Calculated properties

formula & space group & case & functional & remark & result \\
\hline
α-Al2O3 & R-3c & Zn on Al's site next to a vacancy of O, charge 0, spin 1/2, about C1 symmetry, nucleus: O with 4 Al at 1.88 to 1.96 Å, 3.04 Å from the atom with the most spin & r²SCAN on HSE06 geometries & - & ¹⁷O quadrupolar coupling constant CQ 2.65 MHz; Voronoi atomic spin population ρ 0.037 electrons \\
orthorhombic hafnium oxide (HfO2) & Pca21, #29 & Si(Hf)-O(i), charge -1, spin 1/2, about C1 symmetry, nucleus: O with 1 Si at 1.76 Å, 1 O at 1.98 Å and 2 Hf at 2.13 to 2.26 Å, part of the defect and with the most spin & HSE06 hybrid DFT & this charge is never the stable one; the electron may be partly the host's own; the sign means little, as η is near 1 & ¹⁷O quadrupolar coupling constant CQ -5.67 MHz; EFG asymmetry parameter η 0.93 \\
m-zirconia & - & Sc(Zr)-Vac(O), charge +2, spin 1/2, on the O site with 3 Zr at a mean 2.09 Å, about C1 symmetry, nucleus: O with 3 Zr at 2.05 to 2.22 Å, 2.59 Å from the atom with the most spin & r²SCAN on HSE06 geometries & - & ¹⁷O quadrupolar coupling constant CQ -1.91 MHz; Voronoi atomic spin population ρ 0.104 electrons \\
cubic yttrium oxide & - & point defect Al(Y), charge -1, spin 1/2, on the Y site with 6 O at a mean 2.28 Å, about C1 symmetry, nucleus: O with 1 Al at 1.85 Å and 3 Y at 2.42 to 2.47 Å, 2.47 Å from the atom with the most spin & r²SCAN on HSE06 geometries & - & ¹⁷O quadrupolar coupling constant CQ -2.30 MHz; Voronoi atomic spin population ρ 0.041 electrons \\